Simulation summary

compound	symmetry	method	result
Cs2Sc2NpS6	C2/m	r2SCAN+rVV10	mh* along b 3.7 mₑ; hole effective mass along the a axis 7.7 mₑ
niobium monohydride	Cccm	r2SCAN meta-GGA	bulk modulus B 189 GPa